When Hf4TiSnSi2O16 in P-4m2 is calculated with PBEsol+U, the orientationally averaged effective hole mass (harmonic average) is 7.749 m_0.
When In3Ga3Al2N8 in Cm is calculated with r²SCAN+rVV10, the orientationally averaged effective hole mass (harmonic average) is 0.444 m_0.